Calculated properties

## cubic Laves phase YIr2
DFT-LDA results
electronic density of states near the Fermi level (within about 0.4 eV): 0.764 states/eV per atom

## GeSb2Te4 [#160], two-dimensional crystal, 1L
rev-vdW-DF2 results
remark: doubtful
IP: 4.74 eV

## Zn3SSeTe [#8]
PBE+D3(BJ) results
conduction-band effective mass: 0.10 m0

## (010)-oriented ScAl5N6 surface [#12], 4.4 Å thin film
r2SCAN meta-GGA results
E_vac − EF: 4.28 eV